First-principles data

Compound, Symmetry, Case, Functional, Remark, Result
orthorhombic LaCo2P, #65, -, MACE-MPA-0 (machine-learned potential), -, Voigt–Reuss–Hill shear modulus 52.10 GPa; Hill Young's modulus E_H 136.0 GPa; Poisson's ratio (Hill) 0.305; isotropic aggregate V_P 4.991 km/s; polycrystalline transverse sound velocity 2.644 km/s; Debye characteristic temperature from elastic data 348.9 K
monoclinic HfPt2Se3Te3, #8, -, PET-OMat-S (machine-learned potential), doubtful: it includes the strain energy of another functional's geometry, E_f -0.55 eV per atom
monoclinic C6H4BBrO2, #15, -2.25% biaxial strain in the (001) plane, DD-r2SCANH, -, theoretical band gap 6.38 eV
rhombohedral Au2Pb5, #166, at 0.5 GPa, DFT (LDA), -, density of states N(E) averaged over approximately E_F ± 0.2 eV 0.533 states/eV per atom